Calculated properties

[r²SCAN] triclinic Mg2Cd3In6 (P-1, triclinic), Al interstitial (Al_{i}) (remark: with the framework broken): binding energy for single-Al insertion = -0.74 eV
[r²SCAN] triclinic Ni2Pt3 (P-1, triclinic), Al interstitial (Al_{i}) (remark: with one Ni atom pushed out of its site, with the framework broken): binding energy for single-Al insertion = -0.38 eV
[r²SCAN] InN (F-43m), interstitial Al: binding energy for single-Al insertion = -1.21 eV, intercalation voltage for one added Al atom = -0.40 V, effective volume of one added aluminum atom = 21.5 Å³, M_tot(host cell + one Al atom) − M_tot(host cell) = 0.00 μ_B
[r²SCAN] monoclinic HgCd5O6 (C2/m, monoclinic), Al interstitial (Al_{i}) (remark: with the framework broken): binding energy for single-Al insertion = 2.00 eV